DFT results

Q: What does HSE06 give for CoNiO2 in P4/mmm (remark: not the ground state)?
A: The magnetic moment is 1.25 μB per atom.

Task: estimate the PBEsol result for a sheet of InGaSe2 (+1.6% uniaxial strain along a shortest lattice vector).
Answer: energy relative to the unstrained cell 1.392 meV/atom and uniaxial stress, positive in tension 0.906 N/m